Computed values

Formula & Case & Theory & Remark & Theoretical gap of the thin slab with its surface states (before the step) [eV] & Highest occupied level of the slab (before the step, relative to vacuum) [eV] & Lowest unoccupied level of the slab (before the step, relative to vacuum) [eV] & Theoretical gap of the thin slab with its surface states (after the step, with any gaseous product gone) [eV] & Highest occupied level of the slab (after the step, with any gaseous product gone, relative to vacuum) [eV] & Lowest unoccupied level of the slab (after the step, with any gaseous product gone, relative to vacuum) [eV] \\
\hline
α-cristobalite SiO2(101) with 4.9 single silanols per nm² & etch step (*O)GeF3 + HF(g) → *OH + GeF4(g) (HF breaking the last Ge-O back bond; once the site has reacted with 2 HF; Ge in place of the reacting Si atom; the site also has a dative bond to *OH), 1.63 nm² cell & HSE06-D3(BJ)//r2SCAN+rVV10 & the reference surface relaxed to a lower form & 7.14 & -9.20 & -2.06 & 7.64 & -8.94 & -1.31 \\